Simulation summary

At the r2SCAN+rVV10 level, Mo(CO)6 adsorbed on Si$_{0.5}$Ge$_{0.5}$(100) with OH on each dimer's Si and H on its Ge, on alternate sides of the row (1.22 nm² supercell) (remark: not checked against measurements; one random arrangement of the alloy) shows a molecular adsorption energy (negative if bound) of -0.62 eV.
At the RPBE//r2SCAN+rVV10 level, H2 adsorbed on a full inhibitor layer of methanesulfonic acid (bound by MeSO3H → CH3SO3* + ½ H2; 5.9 per nm²) on clean Mo(110) surface (1.54 nm² supercell) (remark: r2SCAN+rVV10 missed its lab check on layers' densities and losses) shows a molecular adsorption energy (negative if bound) of 0.18 eV.
At the optB88-vdW//r2SCAN+rVV10 level, (cyclopentadienyl)tris(dimethylamido)hafnium adsorbed on a full inhibitor layer of isopropanol (bound by iPrOH → C3H7O* + ½ H2; 3.4 per nm²) on clean Cu(111) surface (1.48 nm² supercell) (remark: not checked against measurements) shows a molecular adsorption energy (negative if bound) of -0.87 eV.
According to rev-vdW-DF2//r2SCAN+rVV10, MoO2Cl2 adsorbed on a full inhibitor layer of butylamine (bound by BuNH2 → C4H10N* + ½ H2; 5.6 per nm²), less one molecule per cell, on pristine (100) surface of TiN (1.78 nm² supercell) (remark: not checked against measurements) has a molecular adsorption energy (negative if bound) of -4.22 eV.
According to ωB97M-V//r2SCAN+rVV10, H2 adsorbed on amorphous HfO$_{2}$ at an OH density of 6.7 per nm² on which Ru(dmpd)2 has reacted with a surface O-H* to give O-Ru(dmpd)* and Hdmpd (1.19 nm² supercell) (remark: not checked against measurements; one patch of a glass that a learned potential made; the precursor's own reaction is doubtful) has a molecular adsorption energy (negative if bound) of -0.37 eV.
At the optB88-vdW//r2SCAN+rVV10 level, H2O adsorbed on a full inhibitor layer of butyltrihydroxysilane (bound by Si(nBu)(OH)3 + H* → SiC4H11O2* + H2O; 2.8 per nm²) on amorphous SiO$_{2}$ with 4.1 OH/nm² (1.45 nm² supercell) (remark: r2SCAN+rVV10 missed its lab check on layers' densities and losses; one patch of a glass that a learned potential made; the slab has a lower form) shows a molecular adsorption energy (negative if bound) of -0.89 eV.
At the r2SCAN+rVV10 level, tricarbonyl(2,3-dimethylbutadiene)ruthenium adsorbed on Ru(0001) with 1 ML of H in fcc hollow sites (1.01 nm² supercell) (remark: not checked against measurements) shows a molecular adsorption energy (negative if bound) of -0.69 eV.
At the HSE06-D3(BJ)//r2SCAN+rVV10 level, H2 adsorbed on AlN(0001), with NH2 on three in four of the top Al atoms and NH3 on the rest, carrying the product of Mo(C6H6)2 → Mo(C6H6)* + C6H6 (1.00 nm² supercell) (remark: not checked against measurements; its electronic state is in doubt; the polar slab has an unscreened field; the precursor's own reaction is doubtful) shows a molecular adsorption energy (negative if bound) of -0.07 eV.